DFT results

When ordered HfGe₀.₅Si₁.₅ (Amm2) is calculated with r2SCAN, the rigidity modulus is 95 GPa and the Young's modulus of elasticity is 229 GPa.

We ran r2SCAN on Ti₆TaPd₉ (P4/mmm) and found that its rigidity modulus is 36 GPa and its Young's modulus of elasticity is 100 GPa.

When Li₃BiZn₂O₆ (P3₁12) is calculated with r2SCAN+rVV10, the rigidity modulus is 59 GPa and the Young's modulus of elasticity is 151 GPa.

When MgIn₁₀Se₁₆ (P-4m2) is calculated with r2SCAN+rVV10, the rigidity modulus is 17 GPa and the Young's modulus of elasticity is 47 GPa.

We ran r2SCAN+U on BiFe₂O₅ (Pbam) and found that its rigidity modulus is 64 GPa and its Young's modulus of elasticity is 161 GPa.

We ran r2SCAN on Si₂O₃ (R-3c) and found that its rigidity modulus is 29 GPa and its Young's modulus of elasticity is 70 GPa.

We ran r2SCAN on KNaGa2O(BO3)2 (P-31c) and found that its rigidity modulus is 35.6 GPa and its Young's modulus of elasticity is 91.3 GPa.

When ScAl3C3 (P63/mmc) is calculated with r2SCAN+rVV10, the rigidity modulus is 152 GPa and the Young's modulus of elasticity is 355 GPa.

When CsHf₄N₅ (R-3m) is calculated with r2SCAN, the rigidity modulus is 96 GPa and the Young's modulus of elasticity is 242 GPa.

We ran r2SCAN+rVV10 on Sn₂Nb₂O₇ (P1) and found that its rigidity modulus is 39 GPa and its Young's modulus of elasticity is 98 GPa.

We ran r2SCAN+rVV10 on ordered Sc₂Se₂.₅S₀.₅ (F222) and found that its rigidity modulus is 38 GPa and its Young's modulus of elasticity is 93 GPa.

We ran PBEsol on Ni4Ga3Al (Im-3m) and found that its rigidity modulus is 55 GPa and its Young's modulus of elasticity is 149 GPa.